Computed values

compound  case  functional  quadrupole coupling constant CQ(²⁷Al) [MHz]  asymmetry parameter η  local spin population from Voronoi analysis [electrons]  s-orbital spin population in the atom's PAW sphere [electrons]  net p-electron spin within the atom's projector augmented-wave sphere [electrons]  d contribution to the site's PAW-sphere spin magnetisation [electrons]
AlN (aluminum nitride)  substitutional Ga on the Al site complexed with an Al monovacancy, charge 0, spin 3/2, about Cs symmetry, nucleus: Al with 4 N at 1.86 to 1.89 Å, 1.86 Å from the atom with the most spin, mean of 2 alike, the higher in isotropic coupling's size of 2 such  HSE06 hybrid DFT  -2.70  0.64  -0.001  -0.003  -0.004  0.004